A neutral P vacancy (site 3 of 4) in In8P4As3Sb [P3m1] (48-atom cell, from the pure elements) was studied in r2SCAN+D4 (remark: doubtful: it includes the strain energy of another functional's geometry), where its formation energy equals 2.8 eV.
Within r²SCAN, neutral Co on the Pd site (Co_Pd) in PdCo3Ti4 [R-3m, no. 166] (32-atom simulation cell, with respect to the elemental phases) is found to have a formation energy of -0.2 eV.
Within PET-OMat-S (machine-learned potential), a neutral Ge vacancy in RhAl6Ge2 [P31m] (54-atom cell, from the pure elements) is found to have a formation energy of 0.9 eV.
Neutral Ru on the Ni site (Ru_Ni) in AlGaNiRu [Pmmm, no. 47] (32-atom simulation cell, with respect to the elemental phases) was studied in r2SCAN+rVV10, where its formation energy equals -0.1 eV.